DFT results

Calculations on Cd2AgSc (Fm-3m, cubic) (+1.6% (111) biaxial strain) with PBEsol (remark: without LO-TO splitting) yield a highest phonon wavenumber at q = 0 (without LO–TO splitting) of 213 cm⁻¹. Calculations on VFeSb (F-43m) with PBEsol yield a min. optical phonon freq. at Γ (imag. as negative) of 223.1 cm⁻¹, an average κL at room temperature of 23.53 W m-1 K-1 and a κl,avg (300 K, no isotope scattering) of 23.76 W m-1 K-1. In experiments on it, the thermal conductivity is 13 W/(m K) (half-Heusler, 298 K). With PET-MAD-S 1.6 (machine-learned potential), we obtain for Cu3Sn (P63/mmc) (+3% biaxial strain in the (11-20) plane) (remark: without LO-TO splitting) a highest phonon wavenumber at q = 0 (without LO–TO splitting) of 206 cm⁻¹. With PBEsol+SOC, we obtain for Zn6TiMg (P4/mmm, tetragonal) a density of states N(E) averaged over approximately EF ± 0.2 eV of 0.612 states/eV per atom. Calculations on Cu9Au2Pd (P-3m1, trigonal) with r2SCAN yield a volume per atom of 12.8 A^3/atom. Calculations on Bi2SnIn2 (C2/m, monoclinic) with MS-B86bl yield an E_f of 0.04 eV atom⁻¹. With HSE12s, we obtain for WTa5 (C2/m, monoclinic) a volume per atom of 17.7 A^3/atom. Calculations on Ba2HfS2Se2 (I4/mmm) with rVV10+SOC yield an E_f of -2.00 eV atom⁻¹.